amorphous HfO2 with 6.7 OH per nm², reaction [C4H4N]* + HfCp(NMe2)3 → NMe2* + [C4H4N]Hf(C5H5)(NMe2)2 (HfCp(NMe2)3 = (cyclopentadienyl)tris(dimethylamido)hafnium) at a full inhibitor layer of pyrrole (bound by pyrrole + OH* → C4H4N* + H2O; 3.3 per nm²), 1.19 nm² cell
functional: r²SCAN+rVV10
remark: not checked against measurements; an unconfirmed saddle; one patch of a glass that a learned potential made
ΔE_TS (vs. separated reactants): 0.29 eV
E_TS − E_IS, with the adsorbed state as initial state (IS): 1.31 eV

clean (110) surface of molybdenum, reaction Mo(CO)6 → Mo(CO)5* + CO* at a full inhibitor layer of butyl(dimethylamino)dimethylsilane (bound by SiMe2(nBu)(NMe2) → SiC8H20N* + ½ H2; 2.0 per nm²), less one molecule per cell,, 1.54 nm² surface unit cell
functional: r²SCAN+rVV10
remark: not checked against measurements
ΔE_TS (vs. separated reactants): -5.21 eV
inhibitor-induced shift in transition-state energy (inhibited minus uninhibited surface, each at its best site): 0.10 eV
reaction energy from the separated reactants to the adsorbed products: -5.50 eV

a-SiO2 with a surface OH coverage of 4.1 per nm², reaction O-H* + Hf(NMe2)4 → O-Hf(NMe2)3* + HNMe2 (Hf(NMe2)4 = tetrakis(dimethylamido)hafnium) at a full inhibitor layer of 2,2,6,6-tetramethyl-3,5-heptanedione (enol) (bound by Hthd + OH* → C11H19O2* + H2O; 1.4 per nm²), 1.45 nm² surface unit cell
functional: rev-vdW-DF2//r²SCAN+rVV10
remark: not checked against measurements; from a constrained structure, not a true saddle; one patch of a glass that a learned potential made; the reference layer relaxed to a lower form; the slab has a lower form
ΔE_TS (vs. separated reactants): 0.53 eV
E_TS − E_IS, with the adsorbed state as initial state (IS): 1.30 eV

bare Ru(0001), reaction [C4H9N]H* + Ru(EtCp)2 → [C4H9N]Ru(EtCp)* + EtCpH (Ru(EtCp)2 = bis(ethylcyclopentadienyl)ruthenium) at a full inhibitor layer of butylamine (bound by BuNH2 → C4H10N* + ½ H2; 2.5 per nm²), 1.57 nm² cell
functional: r²SCAN+rVV10
remark: not checked against measurements; an unconfirmed saddle
ΔE_TS (vs. separated reactants): 2.09 eV
E_TS − E_IS, with the adsorbed state as initial state (IS): 3.00 eV

a-Al2O3 with a surface OH coverage of 7.2 per nm², reaction O-H* + AlMe2(OiPr) → O-AlMe(OiPr)* + CH4 (AlMe2(OiPr) = isopropoxodimethylaluminium) at a full inhibitor layer of acetic acid (bound by AcOH + OH* → C2H3O2* + H2O; 5.4 per nm²), less one molecule per cell,, 1.11 nm² surface unit cell
functional: rev-vdW-DF2//r²SCAN+rVV10
remark: not checked against measurements; one patch of a glass that a learned potential made; the reference layer relaxed to a lower form; the slab has a lower form
ΔE_TS (vs. separated reactants): 0.19 eV
E_TS − E_IS, with the adsorbed state as initial state (IS): 1.59 eV
inhibitor-induced shift in transition-state energy (inhibited minus uninhibited surface, each at its best site): 1.79 eV
reaction energy from the separated reactants to the adsorbed products: -0.44 eV
reaction energy from the separated reactants to the separated products: -0.78 eV

bare W(110), reaction Hf(NEtMe)4 → C12H31HfN4* + H* (by C-H scission; Hf(NEtMe)4 = tetrakis(ethylmethylamido)hafnium) at a full inhibitor layer of butylphosphonic acid (bound by BuPO3H2 → PC4H10O3* + ½ H2; 5.4 per nm²), less one molecule per cell,, 1.48 nm² cell
functional: r²SCAN+rVV10
remark: not checked against measurements; a higher saddle may lie on the way; an unconfirmed saddle; the reference layer relaxed to a lower form
ΔE_TS (vs. separated reactants): 1.80 eV
E_TS − E_IS, with the adsorbed state as initial state (IS): 2.51 eV
inhibitor-induced shift in transition-state energy (inhibited minus uninhibited surface, each at its best site): 5.21 eV

clean (111) surface of copper, reaction Hf(NMe2)4 → C8H23HfN4* + H* (by C-H scission; Hf(NMe2)4 = tetrakis(dimethylamido)hafnium) at a full inhibitor layer of HCOOH (bound by HCOOH → CHO2* + ½ H2; 6.7 per nm²), 1.48 nm² surface unit cell
functional: optB88-vdW//r²SCAN+rVV10
remark: not checked against measurements; an unconfirmed saddle; the inhibitors move aside, over an unknown barrier
ΔE_TS (vs. separated reactants): -0.59 eV
E_TS − E_IS, with the adsorbed state as initial state (IS): 0.56 eV

amorphous Si3N4 with 4.3 NH2 and 4.3 NH per nm², reaction N-H* + SiCl4 → N-SiCl3* + HCl, 1.16 nm² cell
functional: r²SCAN+rVV10
remark: this method missed its lab check on barriers; its edge-sharing tetrahedra may be unusually reactive; one patch of a glass that a learned potential made; the slab has a lower form
ΔE_TS (vs. separated reactants): -0.38 eV

a-TiO2 with a surface OH coverage of 4.1 per nm², reaction O-H* + HfCl4 → O-HfCl3* + HCl at a full inhibitor layer of trimethoxy(propyl)silane (bound by Si(nPr)(OMe)3 + H* → SiC5H13O2* + CH4O; 2.0 per nm²), less one molecule per cell,, 1.46 nm² surface unit cell
functional: optB88-vdW//r²SCAN+rVV10
remark: not checked against measurements; an unconfirmed saddle; one patch of a glass that a learned potential made
ΔE_TS (vs. separated reactants): -1.17 eV
E_TS − E_IS, with the adsorbed state as initial state (IS): 0.62 eV
inhibitor-induced shift in transition-state energy (inhibited minus uninhibited surface, each at its best site): 0.21 eV

hydrogenated amorphous silicon carbonitride (SiCN:H) with 39% H (modelled as Si36N22C28H54), reaction Si-CH3 + HF → Si-F + CH4 of one molecule with one Si-CH3 bond, at one 1.86 Å bond picked as typical, with the attacked Si bonded to 3 N and 1 C, and the leaving C to 3 H and 1 Si at angles of 109°, 112° and 113° to the bond
functional: rev-vdW-DF2 on r²SCAN+rVV10 geometries
remark: barely checked against measurements; the glass is a bond-switching model; probably about 0.2 eV too low, to judge by coupled cluster on molecules
E(TS) − E(free molecule) − E(empty glass): 1.37 eV
transition-state energy above the molecule's lowest state beside the bond: 1.79 eV

a-InGaZnO4, reaction In-O + H2O → In-OH + H-O of one molecule with one In-O bond, at one 2.09 Å bond picked as typical, with the attacked In bonded to 5 O, and the leaving O to 1 Ga, 1 Zn and 1 In at angles of 102° and 137° to the bond
functional: rev-vdW-DF2 on r²SCAN+rVV10 geometries
remark: barely checked against measurements; a learned potential made the glass; other bonds change too; probably about 0.2 eV too low, to judge by coupled cluster on molecules; the search is unsure in glasses with a metal; the attacked bond doesn't fully break
E(TS) − E(free molecule) − E(empty glass): 1.34 eV

hydroxylated m-ZrO2(-111) slab carrying 4.5 bridging OH per nm², reaction O-H* + Si(nPr)(OMe)3 → O-Si(nPr)(OMe)2* + MeOH (Si(nPr)(OMe)3 = trimethoxy(propyl)silane), 1.33 nm² surface unit cell
functional: r²SCAN+rVV10
remark: this method missed its lab check on barriers
ΔE_TS (vs. separated reactants): -1.72 eV